Computed values

Tl2MnCl6 [Fm-3m]
functional: r2SCAN+U+rVV10
paramagnetic Curie temperature θ_p: -26 K

Fe₇Sb₁₀O₁₈Br₈ [P1̄, triclinic]
functional: r2SCAN+U+rVV10
paramagnetic Curie temperature θ_p: -6.0 K

Ni₂O(SO₄) [C2/m, monoclinic]
functional: r2SCAN+U
paramagnetic Curie temperature θ_p: 19 K

GdZn₃As₃ [P6₃/mmc, hexagonal]
functional: r2SCAN
paramagnetic Curie temperature θ_p: -11 K